DFT results

Task: estimate the detailed balance with unit sticking on optB88-vdW//rev-vdW-DF2 result for TaBr₃ adsorbed on the nitrogen-terminated (101̄1) face of epsilon-phase TaN (remark: the same calculation in rev-vdW-DF2 missed its lab check on binding energies).
Answer: log10 of the desorption rate constant in s⁻¹ (200 °C) -43.9, log10 of the desorption rate constant in s⁻¹ (300 °C) -32.9 and log10 of the desorption rate constant in s⁻¹ (400 °C) -25.3